When rhombohedral Zr6NbN7 [R-3m] is calculated with DFT (PBE), the density of states within about 0.4 eV of the Fermi level is 0.337 states/eV per atom.

We ran DFT (PBEsol) on monoclinic ScRh6C2S2 [Pm] (+3% biaxial strain in the (100) plane, other dimensions held) and found that its density of states within about 0.4 eV of the Fermi level is 0.612 states/eV per atom, its energy relative to the unstrained cell is 22.48 meV/atom and its mean in-plane stress, positive in tension is 8.408 GPa.

When Bi2TaOsO8 [I-4] is calculated with DFT (PBE), the density of states within about 0.4 eV of the Fermi level is 0.236 states/eV per atom, the spin polarisation near the Fermi level is -35.15 % and the largest spin moment on one atom is 0.547 μB.

When monoclinic VRuS4 [P21/c] (at 5 GPa) is calculated with DFT (PBEsol), the density of states within about 0.4 eV of the Fermi level is 0.312 states/eV per atom, the spin polarisation near the Fermi level is 7.99 % and the largest spin moment on one atom is 2.112 μB.

When InCuO [C2/c] (at 2.5 GPa) is calculated with DFT (PBEsol) (remark: doubtful: the average over energy may be far from the value at the Fermi level itself, and can even change the other way), the density of states within about 0.4 eV of the Fermi level is 0.213 states/eV per atom.

We ran DFT-LDA on trigonal CoCuAl2 [P3m1] and found that its density of states within about 0.4 eV of the Fermi level is 0.620 states/eV per atom, its spin polarisation near the Fermi level is -25.96 % and its largest spin moment on one atom is 1.583 μB.

We ran r2SCAN meta-GGA on orthorhombic Ti3Co2Ni2Si5 [Pmm2] (+3% biaxial strain in the (001) plane) and found that its density of states within about 0.4 eV of the Fermi level is 0.440 states/eV per atom.

We ran DFT-LDA on tetragonal Mn2AuZn [P4/mmm] and found that its density of states within about 0.4 eV of the Fermi level is 0.757 states/eV per atom and its largest spin moment on one atom is 3.189 μB.